First-principles data

RPBE//rev-vdW-DF2 gives the reaction Ni(CH2CHCH2)2(g) + 3 Al(CH3)3(g) + 5/2 H2(g) → NiAl(s) + 2 Al(CH2CHCH2)(CH3)2(g) + 5 CH4(g) (remark: this method missed its lab check, putting depositions too far uphill) a reaction energy (electronic) of -5.28 eV, a reaction Gibbs energy at 200 °C with all gaseous species at partial pressures of 1 bar of -4.65 eV, a reaction Gibbs energy at 300 °C with all gaseous species at partial pressures of 1 bar of -4.62 eV and a reaction Gibbs energy at 400 °C with all gaseous species at partial pressures of 1 bar of -4.57 eV.